Calculated properties

Within a mean-field microkinetic model on rev-vdW-DF2 (worse than guessing on published processes), tungsten thermal ALD on the W(110) surface by alternating WCl6 and (CH3)2NNH2 pulses (doses: 10 Pa for 2 s then 100 Pa for 10 s, with 5 s purges) (remark: this model missed its lab check; saturation is unsure, as dense layers rebuild the surface; no growth of W, with solid WCl3 favoured; that may be false, as this functional puts deposition too far uphill) is found to have a net W loading per cycle at T = 200 °C of 0.00 atoms/nm².

An O atom (bonded to Mo, and to Ta of the surface) of intact adsorbed MoOCl4 on structurally distorted (100)-oriented cubic TaN with a bare surface (θ = 0.65 nm⁻²) was studied in r²SCAN on r²SCAN+rVV10 geometries (remark: the thin slab distorts; the surface is metastable, as it has a lower form; partly dissociated, with a bond stretched by over 18%; at best metastable, as a reacted form is lower), where its atoms-in-molecules (AIM) charge on O in the ground state equals -0.98 e, its QTAIM charge of O in the presence of the core hole, including the hole's charge equals -0.68 e and its ΔN_Bader of the adsorbate (core-hole state minus ground state, overestimates charge transfer) equals 0.82.

a 4-atom Cu cluster on bare Ge(100), with buckled dimers (p(2×2)) (lowest form found, unreacted with the surface) was studied in r²SCAN+rVV10 (remark: this method missed its lab check; an atom lies within the surface; includes the cost of raising sunken adatoms to the surface), where its Eb/n relative to isolated adatoms (positive = attractive) equals -0.06 eV.

Within r²SCAN+rVV10, Y-doped tetragonal (P42/nmc) HfO2 with Y on 6.25% of cation sites and compensating vacancies on 1.56% of O sites (epitaxially strained to the (001) plane of the polar phase at +3% biaxial strain, in its own lowest-energy orientation, single Hf30Y2O63 SQS) (remark: this method missed its lab check; the tetragonal cell is distorted, and is tetragonal only on average) is found to have an energy above the polar Pca2_1 film of -0.6 meV per formula unit.